Computed values

| compound | theory | relative total energy (Cc phase taken as zero) [meV per atom] |
|---|---|---|
| anatase-type SnO2 | MS-PBEl | -318.4 |